Simulation summary

| formula | space group | system | theory | remark | result | expt. |
|---|---|---|---|---|---|---|
| tetragonal GeSiW | I4mm, #107 | - | PET-OMAD-S (machine-learned potential) | - | lowest zone-center optical phonon frequency (negative if imaginary) 183.3 cm^-1 | - |
| orthorhombic Hf₂NbO₁₆TaTi₄ | Imm2, #44 | - | DFT (PBEsol) | - | cell volume per atom 11.3 Å3/atom | - |
| rhombohedral Li₂NbO₆Ta | R3, #146 | - | vdW-DF2 | - | cell volume per atom 11.3 Å3/atom | - |
| hexagonal N₂TiZr | P6̄m2, #187 | Ta_Zr, dopant: Ta, 25% | WC | - | electronic DOS in a window of about ±0.4 eV centered on the Fermi energy 0.369 states/eV per atom | - |
| (110)-oriented tetragonal AuPd surface | P4/nmm, #129 | thickness t = 4.0 Å | DFT (r2SCAN) | doubtful: it includes the strain energy of another functional's geometry | specific surface energy 1.48 J/m^2 | - |
| (010)-oriented monoclinic LiNaO₄Ti₂ surface | C2/m, #12 | thickness t = 5.8 Å | DFT (PBEsol) | - | ⟨dNN⟩ 1.968 angstrom; vertical distance between the film's topmost and bottommost nuclei 5.024 angstrom; minimum nearest-neighbour distance 1.883 angstrom | - |
| (110)-oriented monoclinic Pb₆S₅Se surface | P2/m, #10 | thickness t = 7.4 Å | BLYP | - | electron affinity χ 3.73 eV | - |
| (112̄0)-oriented rhombohedral FLaO surface | - | thickness t = 6.0 Å | DFT (PBE) | - | calculated smallest valence-to-conduction band gap at the same k-point 3.382 eV | - |
| G-phase Ni₁₆Si₇Ta₆ | - | Bi_Si (site 1 of 2), 1/7 substitution | DFT (r2SCAN) | doubtful: it includes the strain energy of another functional's geometry | energy of substitution 4.98 eV | - |
| orthorhombic MoNbS₈W₂ | Pmm2, #25 | As_S (next to 2 Mo and 1 W), 1/32 substitution | r2SCAN+D3(BJ) | doubtful | electronic DOS in a window of about ±0.4 eV centered on the Fermi energy 0.280 states/eV per atom | - |
| rhombohedral AlO₃Sc | R3̄, #148 | - | DFT (r2SCAN) | - | calculated band gap Eg 5.01 eV | - |
| (112̄0)-oriented rhombohedral Be₄CdS₃Se₂ surface | R3m, #160 | thickness t = 3.6 Å | r2SCAN+D4 | - | valence band maximum below the vacuum level 6.61 eV | - |
| FTl-I | - | atomically thin sheet, layer count 4 | DFT (PBE) | - | calculated band gap Eg 2.99 eV | - |
| orthorhombic C₂Hf₄N₃Zr | Imm2, #44 | - | DFT (PBE) | - | enthalpy of formation -1.50 eV/atom | - |
| tetragonal O₄TiZr | I4₁/a, #88 | Va_Zr⁰, 24-atom supercell, elemental reference states | DFT (PBEsol) | - | E_form 16.42 eV | - |
| tetragonal Si₁₁Sn | P4̄m2, #115 | Va_Si⁰ (site 5 of 6), 24-atom supercell, Sn-rich conditions | DFT (PBEsol) | - | E_form 3.10 eV | - |
| Pd2GeSi | Pmn21 | (100) surface, 6.9 Å film | DFT (PBEsol) | - | ⟨dNN⟩ 2.407 angstrom; vertical distance between the film's topmost and bottommost nuclei 5.179 angstrom; minimum nearest-neighbour distance 2.343 angstrom | - |
| (110)-oriented orthorhombic Fe₂NiPt surface | Pmmm, #47 | thickness t = 6.4 Å | DFT (PBEsol) | - | specific surface energy 2.22 J/m^2 | - |
| CsRbNa4B2O6 | Pmm2 | - | HSEsol | - | calculated band gap Eg 4.60 eV | - |
| δ′-NbN | P63/mmc | (11-20) surface, 6.0 Å film | r2SCAN+D3(BJ) | - | work function Φ 3.78 eV | NbN (phase not stated): work function = 3.92 eV |
| cubic Hg₄Se₃Te | P4̄3m, #215 | - | PET-OMAD-S (machine-learned potential) | - | cell volume per atom 30.3 Å3/atom | - |
| WSTe | P63mc | sheet, 3 layers | DFT-LDA | doubtful | work function Φ 3.32 eV | - |
| (110)-oriented cubic AlP surface | - | thickness t = 9.6 Å | TPSS | - | electron affinity χ 4.71 eV | - |
| cotunnite-type H₂Sr | Pnma, #62 | Liᵢ⁰, 24-atom supercell, H-rich conditions | PBE+D4 | doubtful: it includes the strain energy of another functional's geometry | E_form 1.54 eV | - |
| monoclinic GeMgO₆Sc₂ | P2₁/c, #14 | - | DFT (PBEsol) | - | calculated max. energy gap near EF 4.410 eV; calculated HOMO-LUMO gap 4.410 eV | - |
| rhombohedral Pd₄Y₃ | R3̄, #148 | Ni_Pd (site 2 of 3), 1/16 substitution | DFT (r2SCAN) | - | electronic DOS in a window of about ±0.4 eV centered on the Fermi energy 0.489 states/eV per atom | - |
| GeS₄Sn | - | Va_S⁰ in a sheet, supercell of 24 atoms | DFT (PBE) | - | separation of the outermost nuclei along the surface normal 3.156 angstrom; average outward displacement of the defect's nearest neighbors -0.172 angstrom; maximum displacement of a host atom from its unrelaxed position 0.353 angstrom | - |
| hexagonal AsBe₂K₂P | P6̄m2, #187 | - | HSE06@PBE | - | calculated smallest valence-to-conduction band gap at the same k-point 1.819 eV | - |
| (112̄0)-oriented rhombohedral Al₂NP surface | R3m, #160 | thickness t = 5.2 Å | PW91 | - | calculated band gap Eg 0.84 eV | - |
| orthorhombic BaO₆SnSrTi | Pmmm, #47 | - | rigid-ion Morse (force field) | - | cell volume per atom 13.1 Å3/atom | - |
| Ta2CS | R-3m | (11-20) surface, 8.1 Å film | DFT (PBE) | doubtful: it includes the strain energy of another functional's geometry | specific surface energy 2.05 J/m^2 | - |
| rhombohedral GaP | R3̄m, #166 | Oᵢ⁰, 28-atom supercell, Ga-rich conditions | DFT (PBE) | doubtful: it includes the strain energy of another functional's geometry | E_form -0.71 eV | - |